Calculated properties

Cs3AuSn4 (Pmmn)
functional: r2SCAN meta-GGA
bulk modulus B0: 15 GPa

In3PS3 (Cmc2_1, orthorhombic)
functional: r2SCAN meta-GGA
bulk modulus B0: 36 GPa

InMg2Sm3 (P-3m1, trigonal)
functional: r2SCAN meta-GGA
bulk modulus B0: 47 GPa

Ag5Sc (C2/m, monoclinic)
functional: r2SCAN meta-GGA
bulk modulus B0: 97 GPa

NiSrSi3 (I4mm, tetragonal)
functional: r2SCAN meta-GGA
bulk modulus B0: 97 GPa

Sc8CN3 (R-3m, rhombohedral)
functional: r2SCAN meta-GGA
bulk modulus B0: 102 GPa

Ag2Mg7 (P-3m1, trigonal)
functional: r2SCAN meta-GGA
bulk modulus B0: 49 GPa

ScMgGa2 (P4/mmm)
functional: r2SCAN meta-GGA
bulk modulus B0: 69 GPa